Calculated properties

compound & space group & case & theory & electron affinity [eV] \\
\hline
BaSrAg2Se2F2 & P4mm & (100) surface, ending in SrAgSeF over BaAgSeF, from the bulk band edges & HSE06 hybrid DFT & 2.79 \\